First-principles data

AlGaNb2O8 in Cm, +1% [001] uniaxial strain, lateral dimensions fixed / G0W0+BSE / binding energy E_b of the lowest-energy direct exciton: 1.063 eV / E_opt (first bright exciton): 4.958 eV / RI at 589 nm (incl. excitons): 2.070
Re2Co3Zn in P-3m1 / PBEsol+DMFT / largest local d moment surviving at long times in the paramagnet: 0.770 Bohr magnetons / max. d-shell μ_inst: 1.579 Bohr magnetons / quasiparticle mass enhancement 1/Z: 1.852
Si2C3 in R3m, under an applied pressure of 6 GPa / DFT (LDA) / calculated E_g: 0.00 eV
C4H6N4O3Se2 in P-1, -0.8% equibiaxial strain in (100) / HISS / calculated minimum direct energy gap: 4.637 eV